When CaHg₃As₆O₁₈Br₂ (P1) is calculated with r²SCAN+rVV10, the bulk modulus B0 is 51 GPa.
We ran DFT-r2SCAN on iron phosphate (C222₁) and found that its calculated minimum direct band gap is 2.52 eV.